Task: estimate the DFT (PBEsol) result for WMo2 (space group No. 2) (+3% biaxial strain in the (010) plane, other dimensions held).
Answer: density of states within about 0.2 eV of the Fermi level 0.596 states/eV per atom, energy relative to the unstrained cell 54.07 meV/atom and mean in-plane stress, positive in tension 17.38 GPa

Task: estimate the DFT (LDA) result for Co2Al2Si (space group No. 164) (-2% uniaxial strain along [0001]).
Answer: density of states within about 0.2 eV of the Fermi level 0.590 states/eV per atom, energy relative to the unstrained cell 4.760 meV/atom and uniaxial stress, positive in tension -6.211 GPa

Task: estimate the DFT (PBEsol) result for SrLaCu2Sb2 (space group No. 164).
Answer: density of states within about 0.2 eV of the Fermi level 0.371 states/eV per atom, shear modulus (Hill average) 39.54 GPa, Young's modulus (Hill average) 98.72 GPa, elastic constant C11 140.0 GPa, elastic constant C12 49.19 GPa and elastic constant C13 37.88 GPa

Q: What does MS1 give for SrCuSn2Si (space group No. 107)?
A: The density of states within about 0.2 eV of the Fermi level is 0.211 states/eV per atom.